* N2O adsorbed on aminated monoclinic HfO2(001), with 3.8 bridging NH2 and 3.8 bridging OH per nm², non-dissociative adsorption, θ = 0.95 nm⁻²: r2SCAN+rVV10 (remark: the surface is metastable, as it has a lower form) minimum O-Hf distance between adsorbate O and surface Hf 2.78 Å, smallest H-acceptor separation among surface-donated N-H···N hydrogen bonds 2.40 Å, largest change in d(N–O) from the free to the adsorbed molecule 0.005 Å, largest change in N-N bond length on adsorption -0.004 Å